When C3Si7 (Cm) is calculated with optB88-vdW, the density of states within about 0.2 eV of the Fermi level is 0.103 states/eV per atom.